First-principles data

According to PBEsol0+SOC, SrCaSc₂Sb₂O₂ [Pmm2] has a volume per atom of 23.9 Å³/atom.
At the PBEsol level, Rb₂MnGeS₄ [I4̄2m] shows a volume per atom of 24.7 Å³/atom.